With r2SCAN+D3(BJ), we obtain for C14H14Br2N2OZn (P-1) (remark: doubtful: the cell isn't fully relaxed) a formation enthalpy of -0.23 eV per atom.

Calculations on MgAu5 (P-62m) with LDA (remark: doubtful: it includes the strain energy of another functional's geometry) yield a formation enthalpy of -0.25 eV per atom.

Calculations on Al4Ni2Mn (R-3m) with HSE06 (remark: doubtful: it includes the strain energy of another functional's geometry) yield a formation enthalpy of -0.47 eV per atom.

Calculations on AuBa2N (R-3m) with HSE06 (remark: doubtful: it includes the strain energy of another functional's geometry) yield a formation enthalpy of -0.54 eV per atom.